Calculated properties

Compound & Symmetry & Case & Functional & Remark & Result \\
\hline
half-Heusler LuNiSb & - & (110) slab, 4.4 Å film & HSE06 & - & ionisation energy 3.60 eV \\
CaMgO4 & P21/c & (001) slab, 10.3 Å film & HSE06@PBE & - & electron affinity 1.02 eV \\
ScInN2 & P4/mmm & (110) slab, 6.8 Å film & PBE & - & vacuum work function 3.86 eV \\
Sr2CuO3 & Immm & (010) surface, 4.0 Å film & PBEsol & - & electronic DOS in a window of about ±0.2 eV centered on the Fermi energy 0.709 states/eV per atom \\
HfZrSi2O8 & I-4m2 & B_Si defect (site 2 of 2), 1 in 8 & PBE & - & net spin magnetization integrated over the cell 0.999 μ_B; max. atomic spin moment m_s 0.174 μ_B \\
TaNbN & P3m1 & C_N defect, 1 in 9 & SCAN & - & electronic DOS in a window of about ±0.4 eV centered on the Fermi energy 0.404 states/eV per atom \\
fcc calcium & Fm-3m & (110) slab, 9.8 Å film & PBEsol & doubtful: it includes the strain energy of another functional's geometry & surface energy 0.58 J/m2 \\
C & Fd-3m & (110) surface, 6.3 Å film, hydrogen-capped & HSE06@PBE & - & ionisation energy 3.89 eV \\
VSe2 (vanadium diselenide) & - & Br_Se defect in a sheet, 4.17% Br & WC & - & electronic DOS in a window of about ±0.4 eV centered on the Fermi energy 0.625 states/eV per atom; spin polarization near the Fermi level 5.93 %; net spin magnetization integrated over the cell 6.118 μ_B \\
karelianite (vanadium(III) oxide) & - & F_O defect, 1 in 24 & r2SCAN & - & electronic DOS in a window of about ±0.4 eV centered on the Fermi energy 0.445 states/eV per atom; spin polarization near the Fermi level 98.98 %; net spin magnetization integrated over the cell 33 μ_B; max. atomic spin moment m_s 1.639 μ_B \\
HfZrO4 (HZO) & Pban & In_Hf defect, 1 in 4 & r2SCAN & - & unit-cell edge length a 5.115 Å; unit cell dimension b 5.194 Å; unit-cell parameter c 5.106 Å; doped-site bond distance d_avg, averaged over the 4 nearest neighbours 2.113 Å; relative change in volume per atom 1.649 % \\
TiNbRu4Al2 & R-3m & - & PBE & doubtful & electronic DOS in a window of about ±0.4 eV centered on the Fermi energy 0.467 states/eV per atom \\
LaScTiBiO6 & Pm & - & LDA & - & calculated energy gap 0.00 eV \\
CoFe7N2 & P4/mmm & - & PET-OMat-S (machine-learned potential) & - & atomic volume 10.8 Å^3/atom \\
NiCo2S4 (nickel cobalt sulfide) & I41/amd & Ni_S^{0} defect, 28-atom cell, from the pure elements & PBEsol & - & formation enthalpy 3.34 eV \\
Li2FeCl4 (lithium iron(II) chloride) & Cmmm & Fe_Li^{0} defect, 28-atom cell, from the pure elements & PBEsol & - & formation enthalpy 3.51 eV \\